Computed values

DFT (PBEsol) predicts that neutral H in an interstitial position in In5AlN2As4 (P3m1, #156) (pure-element reservoirs, 36-atom supercell) has a defect formation energy of -0.64 eV.
r2SCAN+D3(BJ)-ATM predicts that a sheet of WMoS3Se (Pmc21) (3 layers) (remark: doubtful) has an ionization energy of 5.84 eV.
optB88-vdW gives the (010) surface plane of BaO3 (Aea2, #41) (14.3 Å thick film) a surface energy per unit area of 0.55 J/m^2.
HSE06 hybrid DFT predicts that Hf4In2BN (P-3m1, #164) has a DOS near EF (about ±0.2 eV) of 0.279 states/eV per atom.
DFT (PBEsol) predicts that the (11-20) surface of Sc2TeS (R3m) (7.5 Å film) has a surface energy per unit area of 1.09 J/m^2.
HSE06 hybrid DFT predicts that a neutral vacancy on the Hf sublattice (next to 6 S) in a sheet of Hf2SnS5Se (pure-element reservoirs, 27-atom supercell) has a defect formation energy of 7.44 eV.
HSE06 hybrid DFT gives substitutional Ca on the Sr site in Ba3SrPt (R-3m, #166) (1 out of 7) a substitution energy E_sub of 0.06 eV.
r2SCAN meta-GGA predicts that Pd3Al (Pm-3m, #221) has an average volume per atom of 14.5 A^3/atom.